Computed values

Calculations on Ba2ZnWO6 (Fm-3m) with r²SCAN yield a mean surface energy of the equilibrium shape of 0.98 J/m², a share of the equilibrium shape on its main form of face of 67 %, a flatness of the equilibrium shape of 1, an elongation of the equilibrium shape of 1, a sphericity of the equilibrium shape of 0.94 and a formation energy of a 5 nm particle of -2.600 eV per atom.